Computed values

* Sr₂IrCoSi₂ [P-4m2, No. 115], neutral Ar interstitial defect (Arᵢ), 24-site supercell: LDA density of states within about 0.4 eV of the Fermi level 0.540 states/eV per atom
* Hf₄NbC₅ [C2/m, No. 12], neutral vacant Hf site (Va_Hf) (site 2 of 2), 30-site supercell: r²SCAN density of states within about 0.4 eV of the Fermi level 0.220 states/eV per atom
* BaScAuS₃(110) [Cmcm, No. 63], film 3.8 angstroms in thickness: GGA-PBEsol electron affinity 3.4 eV
* B₄PAsSb₂(11-20) [R3m, No. 160], film 8.7 angstroms in thickness: PET-MAD-S 1.6 (machine-learned potential) surface energy 1.3 J/m²
* In₃Ga₃P₄Sb₂ [P1, No. 1], neutral native Sb interstitial (Sbᵢ), 36-site supercell: r2SCAN+D3(BJ)-ATM+SOC density of states within about 0.4 eV of the Fermi level 0.115 states/eV per atom
* wurtz-kesterite Li₂CoSnS₄, neutral vacant Sn site (Va_Sn), 32-site supercell: EV93 net spin moment of the cell 16.01 μB, largest spin moment on one atom 2.525 μB
* TiRuFeAl [F-43m], (110) surface, 4.2 Å film: MACE-MPA-0 (machine-learned potential) surface energy 2.1 J/m²
* anatase (titanium dioxide), Ti-site Y (Y_Ti), site fraction 1/18: GGA-PBEsol (remark: doubtful: the cell isn't fully relaxed) theoretical widest gap near the Fermi level 2.113 eV, theoretical gap between filled and empty levels 0.000 eV [experiment: undoped TiO2 (anatase, I41/amd): band gap = 3.2 eV]